DFT results

1. LuPd2Pb (space group P63/mmc): r2SCAN magnetic moment 0.00 μB/atom
2. LaNi2Zn2 (space group I4/mmm): LDA magnetic moment 0.00 μB/atom
3. NaAgO2 (space group P21/c): r2SCAN magnetic moment 0.00 μB/atom
4. Rb2TlSbCl6 (space group Fm-3m): r2SCAN magnetic moment 0.00 μB/atom
5. CaMn<sub>3</sub>Fe<sub>3</sub>GeP<sub>3</sub> (space group P-6m2): PBE magnetic moment 0.84 μB/atom
6. CsH (caesium hydride) (space group I4/mcm): r2SCAN magnetic moment 0.00 μB/atom
7. AlN (aluminium nitride) (space group Fm-3m): HSE06 magnetic moment 0.00 μB/atom
8. CsCaYF6 (space group F-43m): r2SCAN magnetic moment 0.00 μB/atom
9. OsSbAs (space group P2<sub>1</sub>/c): r2SCAN magnetic moment 0.00 μB/atom
10. KSr<sub>3</sub>SnCl<sub>3</sub> (space group Pm-3m): HSEsol magnetic moment 0.00 μB/atom
11. Ni3GeTe2 (space group P63/mmc): r2SCAN magnetic moment 0.00 μB/atom
12. KMnCr<sub>2</sub>S<sub>5</sub> (space group C2/m): r2SCAN magnetic moment 0.00 μB/atom